First-principles data

Within MACE-MPA-0 (machine-learned potential), YTiCu (P4/nmm, no. 129) is found to have a formation enthalpy of -0.05 eV atom⁻¹. Mg$_{5}$ZnS$_{2}$Se$_{2}$Te$_{2}$ (P1, no. 1) was studied in GGA-PBEsol, where its total (electronic + ionic) dielectric constant equals 8.1. Within LDA, Si$_{2}$Sn (P4/nmm, no. 129) is found to have a V/N of 23.1 A^3/atom. Sc$_{3}$CoAl$_{3}$Si$_{2}$ (P$\bar{6}$2m, no. 189) was studied in GGA-PBEsol, where its average DOS within approximately ±0.4 eV of the Fermi level equals 0.356 states/eV per atom, its G$_{VRH}$ equals 89.34 GPa, its modulus of elasticity (Hill average) equals 212.9 GPa, its elastic constant C$_{11}$ equals 217.2 GPa, its elastic constant C$_{12}$ equals 56.26 GPa and its elastic constant C$_{13}$ equals 70.47 GPa. Within PET-MAD-S 1.6 (machine-learned potential), Ag$_{2}$InGaTe$_{4}$ (I$\bar{4}$, no. 82) is found to have an average lattice thermal conductivity at 300 K of 1.882 W/m·K, a lattice contribution to the thermal conductivity normal to the c axis at 300 K of 1.907 W/m·K, a lattice contribution to the c-axis thermal conductivity at 300 K of 1.831 W/m·K and a κ$_{l}$,avg (300 K, no isotope scattering) of 1.888 W/m·K. Within MACE-MPA-0 (machine-learned potential), Ta$_{3}$Mo$_{4}$ (R3m, no. 160) is found to have a min. optical phonon freq. at Γ (imag. as negative) of 129.2 cm^-1. Within GGA-PBEsol, Mg$_{5}$Hg$_{3}$S$_{8}$ (P3m1, no. 156) is found to have a formation enthalpy of -0.96 eV atom⁻¹. L10 AuCu (uniaxial strain ε = -2.4% along [001]) was studied in WC (remark: doubtful), where its mean Fermi velocity ⟨v$_{F}$⟩ equals 9.407 10⁵ m/s.